Calculated properties

Within MS2, zinc-blende GaP in F-43m (at 2 GPa) is found to have a calculated band gap of 1.90 eV. In the lab, GaP (zincblende, F-43m) at ambient pressure shows a band gap of 2.25 eV (indirect).